Computed values

La2Ni14Si3 in R-3m by r2SCAN => enthalpy of formation -0.4 eV/atom
Sc2Ti2B5C in Cmcm by r2SCAN => enthalpy of formation -0.9 eV/atom
trigonal Ta2BO2 in P-3m1 by r2SCAN+rVV10 => enthalpy of formation -1.8 eV/atom
Zr3Ni4Ge2Te2 in I-42m by r2SCAN => enthalpy of formation -0.7 eV/atom